Zr2SSeTe2 (space group P3m1), -0.5% uniaxial strain along [11-20]
functional: HSE06+D3(BJ)
calculated band-gap energy: 0.0 eV

L12 TaRh3, under uniaxial strain of -2.4% in the [001] direction
functional: WC
calculated band-gap energy: 0.0 eV